Calculated properties

When orthorhombic NiGe [Pnma] (+3.38% shear strain between [001] and [010]) is calculated with DFT-PBE, the E(ε) − E(0) is 3.608 meV atom⁻¹ and the shear stress σs is 2.408 GPa.